Nb3GaC2 [P6_3/mmc, No. 194], Zr on the Nb site (3-fold site), 1/24 substitution
functional: r²SCAN
substitution energy: -0.44 eV

Sr3Ca3As4P2 [P-62m, No. 189], Ge on the P site, 1/6 substitution
functional: HSE
remark: doubtful
net spin moment of the cell: 1 μB

TaNb3P4 [Cm, No. 8], W on the Ta site (site 2 of 2), 1/4 substitution
functional: SCAN+rVV10
density of states within about 0.4 eV of the Fermi level: 0.258 states/eV per atom

Y2FeZnC [P4/mmm], neutral C vacancy, 30-atom cell
functional: GGA-PBEsol
remark: doubtful
density of states within about 0.4 eV of the Fermi level: 0.587 states/eV per atom
spin polarisation near the Fermi level: -11.30 %
net spin moment of the cell: 1.274 μB
largest spin moment on one atom: 1.154 μB